Calculated properties

When the Ga_Al[0] defect (site 1 of 4) in InGa₃Al₄P₈ (space group R3m, no. 160) (supercell size: 48 atoms, reference: pure elements) is calculated with LDA (remark: doubtful: it includes the strain energy of another functional's geometry), the defect formation enthalpy ΔH_f is 0.45 eV.
We ran r²SCAN on the In_Au defect (site 3 of 3) in Sr₂Au₄Ga₃Al (space group C222, no. 21) (1 of 12 replaced) and found that its lattice parameter along the a axis is 6.382 Å, its unit cell dimension b is 6.378 Å, its cell parameter along the c axis is 10.61 Å, its mean dopant-site bond length (CN = 5) is 2.783 Å and its relative change in volume per atom is 1.495 %.
We ran r²SCAN on CoPt₂Ni (space group R3̄m, no. 166) and found that its lattice parameter along the a axis is 2.693 Å, its cell parameter along the c axis is 25.59 Å, its mass per unit volume is 15.74 g/cc, its nearest-neighbor distance averaged over all atoms is 2.639 Å and its shortest interatomic distance d_min is 2.638 Å.
When a (110)-oriented slab of ScHf₃Pt₂ (around 8 Å in thickness, indices relative to the ordered structure's axes) is calculated with PBEsol, the electron work function is 3.39 eV.
When the V_Ag[0] defect (next to 8 Ag and 4 Pd) in Pd₂Ag₅ (space group P1̄, no. 2) (28-atom simulation cell, Ag-rich chemical potentials) is calculated with r2SCAN+SOC (remark: doubtful: it includes the strain energy of another functional's geometry), the defect formation enthalpy ΔH_f is 1.13 eV.
When a (110) slab of Hf₂Pt₂GaBi (space group I4̄2d, no. 122) (6.7 Å thick film) is calculated with LDA (remark: doubtful: it includes the strain energy of another functional's geometry), the surface energy is 1.82 J m⁻².
When a (110) slab of Cs₂InCrI₆ (space group Fm3̄m, no. 225) (16.6 Å thick film) is calculated with r²SCAN (remark: not the ground state), the net magnetization is 0.30 μ_B/atom.
When titanium aluminium carbide 312 MAX phase is calculated with BEEF-vdW, the density of states N(E) averaged over approximately E_F ± 0.4 eV is 0.331 states/eV per atom.
When Pt4SeS3O16 (space group Imm2) is calculated with HSE06, the calculated E_gap is 1.61 eV.
We ran PBEsol on ZnCd3Ta2N6 (space group C2/m) and found that its mass per unit volume is 9.698 g/cc, its nearest-neighbor distance averaged over all atoms is 2.103 Å, its lattice parameter along the a axis is 5.552 Å, its unit cell dimension b is 9.748 Å, its cell parameter along the c axis is 5.517 Å and its cell angle beta (conventional cell) is 103.3 °.
We ran r²SCAN on a (001) slab of uranium dodecaboride (UB₁₂) (space group Fm3̄m, no. 225) (3.7 Å thick film) and found that its nearest-neighbor distance averaged over all atoms is 1.706 Å, its z_max − z_min of the slab's atomic positions is 2.049 Å and its shortest interatomic distance d_min is 1.534 Å.
When the Sc_Hf defect in Heusler HfNi₂Sn (1 of 8 replaced) is calculated with r²SCAN, the lattice parameter along the a axis is 6.227 Å, the mean dopant-site bond length (CN = 8) is 2.745 Å and the relative change in volume per atom is -0.025 %.